Simulation summary

r2SCAN+rVV10 predicts that the (001) surface of Ba2Pd3AuSb4 [P-4m2] (ending in Pd over 2 Sb) has a work function Φ of 4.64 eV.
r2SCAN gives a (101) slab of AlNi2ScY [Imm2] (outermost layer half a layer of Al, subsurface Sc) a work function Φ of 3.54 eV.